DFT results

According to transition-state theory on r2SCAN+rVV10, the reaction Ru(EtCp)(NC4H4) → Ru(EtCp)* + NC4H4* (Ru(EtCp)(NC4H4) = (ethylcyclopentadienyl)(pyrrolyl)ruthenium) at a full inhibitor layer of butanethiol (bound by BuSH → C4H9S* + ½ H2; 5.6 per nm²) on bare TiN(100) (1.78 nm² cell, gas at 10 Pa) (remark: not checked against measurements; from a constrained structure, not a true saddle; its electronic state is in doubt; the final products' energy is unknown; the inhibitors move aside, over an unknown barrier; the reference layer relaxed to a lower form; with estimated vibrations) has a log10 of the net rate per site in s⁻¹ at 150 °C, for this reaction in the absence of competing ones of -79.8, a log10 of the net rate per site in s⁻¹ at 250 °C, for this reaction in the absence of competing ones of -64.8 and a log10 of the net rate per site in s⁻¹ at 350 °C, for this reaction in the absence of competing ones of -54.6.
According to transition-state theory on r2SCAN+rVV10, the reaction MoCp2H2 → C10H11Mo* + H* (by C-H scission; MoCp2H2 = bis(cyclopentadienyl)dihydridomolybdenum) at a full inhibitor layer of aniline (bound by aniline → C6H6N* + ½ H2; 2.7 per nm²) on clean W(110) (A = 1.48 nm², P = 10 Pa) (remark: not checked against measurements; an unconfirmed saddle; assumes that the H is carried off; the inhibitors move aside, over an unknown barrier; with estimated vibrations) has a log10 of the net rate per site in s⁻¹ at 150 °C, for this reaction in the absence of competing ones of -4.3, a log10 of the net rate per site in s⁻¹ at 250 °C, for this reaction in the absence of competing ones of -3.6 and a log10 of the net rate per site in s⁻¹ at 350 °C, for this reaction in the absence of competing ones of -3.2.
According to transition-state theory on r2SCAN+rVV10, the reaction C4H9S* + H* → BuSH at a full inhibitor layer of butanethiol (bound by BuSH + OH* → C4H9S* + H2O; 3.8 per nm²) on m-HfO2(-111) with surface hydroxyls present as bridging OH (2.3 nm⁻²) and terminal OH (2.3 nm⁻²) (slab cell with a surface area of 1.31 nm²) (remark: this method missed its lab check on layers' densities and losses; the loss may only thin the layer; the saddle may be that of another motion) has a log10 of the net rate per site in s⁻¹ at 150 °C, for this reaction in the absence of competing ones of -3.0, a log10 of the net rate per site in s⁻¹ at 250 °C, for this reaction in the absence of competing ones of 1.1, a log10 of the net rate per site in s⁻¹ at 350 °C, for this reaction in the absence of competing ones of 3.8 and a log10 of the net rate per site in s⁻¹ at 450 °C, for this reaction in the absence of competing ones of 5.8.
At the transition-state theory on r2SCAN+rVV10 level, the reaction Ru(EtCp)2 → RuC14H17* + H* (Ru(EtCp)2 = bis(ethylcyclopentadienyl)ruthenium) at a full inhibitor layer of (dimethylamino)trimethylsilane (bound by SiMe3(NMe2) → SiC3H9* + C2H6N*; 0.7 per nm²) on dehydrated a-SiO2 (1.4 free OH nm⁻², strained and exposed Si) (A = 1.45 nm², P = 10 Pa) (remark: not checked against measurements; an unconfirmed saddle; one patch of a glass that a learned potential made; the product can fall back, so it assumes a further step that takes 1 s; the slab has a lower form; with estimated vibrations) shows a log10 of the net rate per site in s⁻¹ at 150 °C, for this reaction in the absence of competing ones of -15.3, a log10 of the net rate per site in s⁻¹ at 250 °C, for this reaction in the absence of competing ones of -15.0 and a log10 of the net rate per site in s⁻¹ at 350 °C, for this reaction in the absence of competing ones of -15.2.
At the transition-state theory on rev-vdW-DF2//r2SCAN+rVV10 level, the reaction [C4H9S]* + Ru(tmm)(CO)3 → [C4H9S]Ru(tmm)(CO)2* + CO (Ru(tmm)(CO)3 = tricarbonyl(trimethylenemethane)ruthenium) at a full inhibitor layer of butanethiol (bound by BuSH → C4H9S* + ½ H2; 6.1 per nm²) on clean Cu(111) (A = 1.48 nm², P = 10 Pa) (remark: not checked against measurements; from a constrained structure, not a true saddle; the final products' energy is unknown; with estimated vibrations) shows a log10 of the net rate per site in s⁻¹ at 150 °C, for this reaction in the absence of competing ones of -90.7, a log10 of the net rate per site in s⁻¹ at 250 °C, for this reaction in the absence of competing ones of -73.6 and a log10 of the net rate per site in s⁻¹ at 350 °C, for this reaction in the absence of competing ones of -61.9.
At the transition-state theory on r2SCAN+rVV10 level, the reaction Ru(EtCp)2 → C14H17Ru* + H* (by C-H scission; Ru(EtCp)2 = bis(ethylcyclopentadienyl)ruthenium) at a full inhibitor layer of pinacolborane (bound by HBpin → BC6H12O2* + ½ H2; 2.5 per nm²) on clean Ru(0001) (A = 1.57 nm², P = 10 Pa) (remark: not checked against measurements; assumes that the H is carried off; with estimated vibrations) shows a log10 of the net rate per site in s⁻¹ at 150 °C, for this reaction in the absence of competing ones of -12.1, a log10 of the net rate per site in s⁻¹ at 250 °C, for this reaction in the absence of competing ones of -10.1 and a log10 of the net rate per site in s⁻¹ at 350 °C, for this reaction in the absence of competing ones of -8.7.